With PBEsol + Boltzmann transport with a constant mean free path, we obtain for HfNiSi [Pnma] (structure optimized with r2SCAN, axes chosen so that c > a > b) (remark: the same calculation in r2SCAN missed its lab check; a component's sign depends on the scattering that is assumed) an initial slope dρ_H/dB of the ordinary Hall resistivity for B ∥ a at 295 K (negative if electron-like) of -127 ×10⁻¹⁰ m³/C, an ordinary RH at 295 K (H ∥ b, low-field limit, negative if electron-like) of -15.9 ×10⁻¹⁰ m³/C, an ordinary part of the weak-field Hall coefficient at 295 K for H//c (RH < 0 if electron-like) of 50.6 ×10⁻¹⁰ m³/C and an ordinary RH at 295 K (low-field limit, directional average, negative if electron-like) of -30.7 ×10⁻¹⁰ m³/C.

Calculations on CuAl2-type Zr2Rh (geometry optimized at the r²SCAN level) with r2SCAN + Boltzmann transport with a constant relaxation time (remark: this method missed its lab check on Hall coefficients for a constant mean free path; the lattice has imaginary phonons at 295 K in one or more functionals) yield an initial slope dρ_H/dB of the ordinary Hall resistivity for B ∥ a at 295 K (negative if electron-like) of 1.63 ×10⁻¹⁰ m³/C, an ordinary part of the weak-field Hall coefficient at 295 K for H//c (RH < 0 if electron-like) of -2.61 ×10⁻¹⁰ m³/C and an ordinary RH at 295 K (low-field limit, directional average, negative if electron-like) of 0.220 ×10⁻¹⁰ m³/C.

Calculations on shandite-type Rh3In2S2 (geometry optimized at the r²SCAN level) with r2SCAN + Boltzmann transport with a constant relaxation time (remark: this method missed its lab check on Hall coefficients for a constant mean free path) yield an initial slope dρ_H/dB of the ordinary Hall resistivity for B ∥ a at 295 K (negative if electron-like) of 6.34 ×10⁻¹⁰ m³/C, an ordinary part of the weak-field Hall coefficient at 295 K for H//c (RH < 0 if electron-like) of 9.33 ×10⁻¹⁰ m³/C and an ordinary RH at 295 K (low-field limit, directional average, negative if electron-like) of 7.34 ×10⁻¹⁰ m³/C.

Calculations on Td-NbIrTe4 [Pmn21] (r2SCAN structure, axes a < b < c) with HSE06 + Boltzmann transport with a constant mean free path (remark: the same calculation in r2SCAN missed its lab check; without dispersion, so weakly bound layers or chains may lie too far apart; its Fermi surface is small, so slight doping could change this greatly; this method found a gap on its coarse mesh, which may be false; so anisotropic that a polycrystal's value can lie far from the mean) yield an initial slope dρ_H/dB of the ordinary Hall resistivity for B ∥ a at 295 K (negative if electron-like) of 807 ×10⁻¹⁰ m³/C, an ordinary RH at 295 K (H ∥ b, low-field limit, negative if electron-like) of 202 ×10⁻¹⁰ m³/C, an ordinary part of the weak-field Hall coefficient at 295 K for H//c (RH < 0 if electron-like) of -518 ×10⁻¹⁰ m³/C and an ordinary RH at 295 K (low-field limit, directional average, negative if electron-like) of 163 ×10⁻¹⁰ m³/C.

With r2SCAN + spin-orbit coupling + Boltzmann transport with a constant mean free path, we obtain for BaAg2 [P6/mmm] (geometry optimized at the r²SCAN level) (remark: the same calculation in r2SCAN missed its lab check) an initial slope dρ_H/dB of the ordinary Hall resistivity for B ∥ a at 295 K (negative if electron-like) of -7.95 ×10⁻¹⁰ m³/C, an ordinary part of the weak-field Hall coefficient at 295 K for H//c (RH < 0 if electron-like) of -7.05 ×10⁻¹⁰ m³/C and an ordinary RH at 295 K (low-field limit, directional average, negative if electron-like) of -7.65 ×10⁻¹⁰ m³/C.

Calculations on alpha-Ta5Si3 [I4/mcm] (r2SCAN structure) with r2SCAN + spin-orbit coupling + Boltzmann transport with a constant mean free path (remark: the same calculation in r2SCAN missed its lab check) yield an initial slope dρ_H/dB of the ordinary Hall resistivity for B ∥ a at 295 K (negative if electron-like) of -3.89 ×10⁻¹⁰ m³/C, an ordinary part of the weak-field Hall coefficient at 295 K for H//c (RH < 0 if electron-like) of -6.54 ×10⁻¹⁰ m³/C and an ordinary RH at 295 K (low-field limit, directional average, negative if electron-like) of -4.78 ×10⁻¹⁰ m³/C.

With HSE06 + Boltzmann transport with a constant mean free path, we obtain for D022 VNi3 (geometry optimized at the r²SCAN level) (remark: the same calculation in r2SCAN missed its lab check; a component's sign depends on the scattering that is assumed) an initial slope dρ_H/dB of the ordinary Hall resistivity for B ∥ a at 295 K (negative if electron-like) of 1.38 ×10⁻¹⁰ m³/C, an ordinary part of the weak-field Hall coefficient at 295 K for H//c (RH < 0 if electron-like) of 0.862 ×10⁻¹⁰ m³/C and an ordinary RH at 295 K (low-field limit, directional average, negative if electron-like) of 1.21 ×10⁻¹⁰ m³/C.

With HSE06 + Boltzmann transport with a constant relaxation time, we obtain for CsAgCl3 [I4/mmm] (r2SCAN structure) (remark: the same calculation in r2SCAN missed its lab check on Hall coefficients for a constant mean free path; without dispersion, so weakly bound layers or chains may lie too far apart; the mean Hall coefficient's sign depends on the scattering that is assumed; so anisotropic that a polycrystal's value can lie far from the mean) an initial slope dρ_H/dB of the ordinary Hall resistivity for B ∥ a at 295 K (negative if electron-like) of 35.2 ×10⁻¹⁰ m³/C, an ordinary part of the weak-field Hall coefficient at 295 K for H//c (RH < 0 if electron-like) of -45.2 ×10⁻¹⁰ m³/C and an ordinary RH at 295 K (low-field limit, directional average, negative if electron-like) of 8.41 ×10⁻¹⁰ m³/C.